With PBE0-D3(BJ)//ωB97X-D3(BJ), we obtain for the gas-phase dissociation GaH2(OMe) → GaH(OMe) + H (remark: not checked against measurements) an energy required to break the bond at T = 0 K of 3.22 eV.